First-principles data

Formula & System & Theory & Remark & O 1s binding energy (referenced to the vacuum level of the adsorbate-free surface, calibrated to one measured line) [eV] & XPS chemical shift of O 1s from the substrate component [eV] & ΔBE_final(O 1s) vs. substrate peak [eV] \\
\hline
α-cristobalite SiO2(101) surface with 4.9 single silanol groups per nm² & O atom (in C2H6AlO3; bonded to 2 O) of the adsorbed product of the step O-AlMe2* + O3 → O-AlMe(CH2-OOOH)* (earlier: AlMe3 monomer binds at O-H and loses Me as CH4), coverage 0.61 × 10¹⁴ cm⁻² & r2SCAN ΔSCF on r2SCAN+rVV10 geometries & its lab check passed, but had no case like this; the product may have lower forms; less sure, as electrons probably drifted into a level that the hole pulls down & 540.41 & 2.44 & -0.24 \\